First-principles data

DD-PBE0 on HSE06 geometries gives Al on C's site next to a vacancy of C in C [Fd-3m] (charge 0, spin 1/2, about Cs symmetry, nucleus: C with 3 C at 1.51 to 1.53 Å and 1 Al at 1.98 Å, 4.04 Å from the atom with the most spin) an isotropic ¹³C hyperfine coupling a of 59.4 MHz, an axial ¹³C hyperfine coupling b (A∥ = a + 2b) of 18.6 MHz and a net spin on the atom (in its Voronoi cell) of 0.157 electrons.
PBEsol on HSE06 geometries gives a scandium–silicon defect pair (ScSi–SiC) in 4H-SiC (4H polytype, charge 0, spin 1/2, on the quasi-cubic site of C and the quasi-cubic site of Si, about C3v symmetry, nucleus: C with 4 Si at 1.87 to 1.90 Å, 3.22 Å from the atom with the most spin, mean of 3 alike) an isotropic ¹³C hyperfine coupling a of 10.2 MHz, an axial ¹³C hyperfine coupling b (A∥ = a + 2b) of 3.48 MHz and a net spin on the atom (in its Voronoi cell) of 0.034 electrons.